According to GGA-PBEsol, boundary diffusion of interstitial B along the [1-10]-axis Σ3 (111) symmetric tilt grain boundary in CsCl-type NiAl (remark: not checked against measurements) has a segregation energy referenced to the identical defect in bulk NiAl (negative values favor segregation) of -1.42 eV.